{"compound": "CoSi2–Si junction (type B, Al fraction 1/3 in atomic layer 0, doping density N = 3 × 10²⁰ cm⁻³)", "method": "VASP (PBE)", "Fermi level's depth in the slab's own bands [eV]": 0.00, "log10 of the p-type contact resistivity [Ω cm²]": -8.87}
{"compound": "Y3Si5-contacted silicon at a doping level of 3×10²⁰/cm³", "method": "PBEsol", "Fermi level's depth in the slab's own bands [eV]": 0.00}